DFT results

formula  space group  functional  remark  formation energy [eV/atom]
TiMo3C2N2  P-3m1  PBEsol  -  -0.55
WSeTe  P6_3mc, No. 186  vdW-DF-cx  doubtful: it includes the strain energy of another functional's geometry  -0.29